crystal, case, functional, remark, result
"thermal ALD Ru on Ru(0001) (precursor Ru(C6H6)(CHD), reactant H2)", "doses: 10 Pa for 2 s then 100 Pa for 10 s, with 5 s purges, chd: 1,3-cyclohexadiene", a mean-field microkinetic model on rev-vdW-DF2 (worse than guessing on published processes), "this model missed its lab check; the model has no sink for the precursor's carbon, so any that stays limits growth; self-limited growth, with solid C favoured; growth that counts as self-limited may still rise with the dose", net Ru gain per ALD cycle at a substrate temperature of 400 °C 0.17 atoms/nm²
"thermal ALD of RuSi on Ru/Si-terminated CsCl-type RuSi(110) from Ru(C6H6)(chd), then SiH2Cl2", "doses: 10 Pa for 2 s then 100 Pa for 10 s, with 5 s purges, chd: 1,3-cyclohexadiene", a mean-field microkinetic model on r2SCAN+rVV10//rev-vdW-DF2 (worse than guessing on published processes), "this model missed its lab check; growth from the precursor alone may be false; the model has no sink for the precursor's carbon, so any that stays limits growth; some by-products' volatility is assumed; self-limited growth, off the film's composition, with solid SiC favoured", net Ru gain per ALD cycle at a substrate temperature of 400 °C 0.27 atoms/nm²; net Si gain per ALD cycle at a substrate temperature of 400 °C 0.41 atoms/nm²